At the PBEsol level, Al substituting for Ti in corundum-type Ti2O3 (space group R-3c) (1 in 16) shows a density of states within about 0.4 eV of the Fermi energy of 0.531 states/eV per atom.
At the r²SCAN level, As on the Sb site in uranium antimonide USb (space group Pm-3m) (1 in 16) shows a density of states within about 0.4 eV of the Fermi energy of 1.090 states/eV per atom, a spin polarization near the Fermi level of 78.36 %, a M_tot per cell of 48.21 μ_B and a maximum site-projected spin moment of 2.700 μ_B.
According to r2SCAN+SOC, the zirconium palladium germanide ZrPdGe (space group P21/m) has a density of states within about 0.4 eV of the Fermi energy of 0.325 states/eV per atom.
According to PBEsol, Hf2TiNi intermetallic (space group P4/mmm) has a density of states within about 0.4 eV of the Fermi energy of 1.058 states/eV per atom.
At the r²SCAN level, Lu on the Ba site (next to 12 Ba) in ordered Ba0.75Sr0.25 (space group P-6m2) (1 in 27) shows a density of states within about 0.4 eV of the Fermi energy of 1.681 states/eV per atom.
According to optB88-vdW, a neutral Ca vacancy defect (site 2 of 2) in calcium bismuth antimonide Ca2BiSb (space group R3m) (32-atom cell) has a density of states within about 0.4 eV of the Fermi energy of 0.268 states/eV per atom.
At the PBEsol level, Al on the Co site (next to 4 Co and 8 Ir) in Ir5Co3 intermetallic (space group Cmmm) (1 in 12) shows a density of states within about 0.4 eV of the Fermi energy of 1.268 states/eV per atom, a spin polarization near the Fermi level of -0.77 %, a M_tot per cell of 7.334 μ_B and a maximum site-projected spin moment of 1.398 μ_B.
According to BLYP, O substituting for N (site 1 of 2) in Al5N4As (space group Cm) (1 in 12) has a density of states within about 0.4 eV of the Fermi energy of 0.065 states/eV per atom.
According to PBEsol, a neutral Pd vacancy defect in Mg4Pd3 intermetallic (space group R-3) (28-atom cell) (remark: doubtful) has a density of states within about 0.4 eV of the Fermi energy of 0.389 states/eV per atom.
At the LDA level, a neutral Au vacancy defect (site 2 of 3) in Au5Ag intermetallic (space group P4/mmm) (24-atom cell) shows a density of states within about 0.4 eV of the Fermi energy of 0.310 states/eV per atom.
At the rVV10 level, the uranium cobalt silicide U2Co3Si (space group P63/mmc) shows a density of states within about 0.4 eV of the Fermi energy of 1.525 states/eV per atom, a spin polarization near the Fermi level of 10.08 % and a maximum site-projected spin moment of 0.347 μ_B.
According to vdW-DF2, the lanthanum rhodium zinc germanide La3RhZn3Ge2 (space group P-62m) has a density of states within about 0.4 eV of the Fermi energy of 0.453 states/eV per atom.
At the HSE06 level, Ta on the Nb site (6-fold site) in calcium niobium oxide CaNb3O6 (space group Immm) (1 in 12) shows a density of states within about 0.4 eV of the Fermi energy of 0.198 states/eV per atom.
At the rVV10 level, a neutral Te vacancy defect (site 5 of 5) in ordered Hf0.2Ti0.8Te2 (space group P-3m1) (45-atom cell) shows a density of states within about 0.4 eV of the Fermi energy of 0.610 states/eV per atom.
According to BEEF-vdW, Ti on the Zr site in zirconium cobalt silicide ZrCoSi (space group Pnma) (1 in 8) has a density of states within about 0.4 eV of the Fermi energy of 0.729 states/eV per atom.
At the PBEsol level, TaRuRhNi intermetallic (space group Pmmm) shows a density of states within about 0.4 eV of the Fermi energy of 0.832 states/eV per atom.
At the PBEsol level, Nb4FeP (space group P4/mcc) shows a density of states within about 0.4 eV of the Fermi energy of 0.977 states/eV per atom.
At the MVS level, ordered AlP0.5As0.5 (space group C2/m) shows a density of states within about 0.4 eV of the Fermi energy of 0.137 states/eV per atom.
At the vdW-DF-C09 level, Ca2LaIn9 intermetallic (space group P4/mmm) shows a density of states within about 0.4 eV of the Fermi energy of 0.508 states/eV per atom.
According to PBEsol, Mn on the Al site in beta-CoAl (1 in 16) has a density of states within about 0.4 eV of the Fermi energy of 0.502 states/eV per atom, a spin polarization near the Fermi level of 18.59 %, a M_tot per cell of 4.918 μ_B and a maximum site-projected spin moment of 3.012 μ_B.
According to r²SCAN, TaRh5Ga4 intermetallic (space group P4/mmm) has a density of states within about 0.4 eV of the Fermi energy of 0.347 states/eV per atom.
At the LDA level, ZnCdGePbAs4 (space group C2) shows a density of states within about 0.4 eV of the Fermi energy of 0.192 states/eV per atom.
According to optB88-vdW, a neutral Sn vacancy in Mg4Ag3Sn (space group R-3m) (32-atom cell) has a density of states within about 0.4 eV of the Fermi energy of 0.309 states/eV per atom.
At the HSE06 level, Li on the Nb site in NbIr3 intermetallic (space group Pm-3m) (1 in 8) shows a density of states within about 0.4 eV of the Fermi energy of 0.360 states/eV per atom.